Simulation summary

formula, symmetry, system, expt., method, remark, calculated band gap [eV]
MoCl6, P-31m, -, -, GW (G0W0@HSE06), -, 2.46
SrPb2Sb2, R-3m, -, -, HSE12s, -, 0.00
Sb2S3, R-3c, -, "Sb2S3 (orthorhombic, Pnma): band gap 1.7 eV (300 K)", HSE06, doubtful: it relaxed to a cell whose proportions differ from the given one's by over 8%, 1.94
ordered CdSe0.75Te0.25, Cm, +1.2% biaxial strain in the (100) plane, -, HSE06@PBE, -, 1.11
InBAs2, P3m1, -, -, HSE06, -, 0.00
TeSe, P1, "+1% uniaxial strain along [100], other dimensions held", "unstrained Se0.5Te0.5 (alloy, P3121): optical gap 0.75 eV (approximate, nominal composition, optical absorption)", HSE06+D3, -, 1.39
InAlTe2, Cm, "+3% uniaxial strain along [100], other dimensions held", -, HSE06, -, 1.14
InCuSnS3, Ama2, -, -, HSE06, -, 1.52
intermetallic BaMg2Ag3, P4/mmm, -, -, HSE06, -, 0.00
ordered Pt3In0.5Al0.5, P4/mmm, -, -, LDA, -, 0.00
barium strontium calcium sulfide BaSr2CaS4, Cmmm, -2% biaxial strain in the (001) plane, -, PBEsol, -, 1.96
CuCdHgGaS4, I-4, -, -, HSE06, -, 1.51
intermetallic Pd5Ag, C2/m, -1% biaxial strain in the (001) plane, -, HSE06, -, 0.00
Ga3B5N6Sb2, Pm, -, -, r2SCAN+rVV10, -, 0.00
Nb4Mo8IrRh3, Cm, -, -, optB88-vdW, -, 0.00
CdZr3S, Cmcm, -, -, r2SCAN+D3(BJ)-ATM, -, 0.00